First-principles data

At the MACE-MPA-0 (machine-learned potential) level, CsRb₃Gd₄Te₈ (No. 166) shows a shear modulus (VRH average) of 14.09 GPa, a Young's modulus (Voigt–Reuss–Hill average) of 35.49 GPa, an elastic stiffness c11 of 44.58 GPa, an elastic stiffness c12 of 12.01 GPa, an elastic stiffness c13 of 15.75 GPa and an elastic stiffness c33 of 44.88 GPa.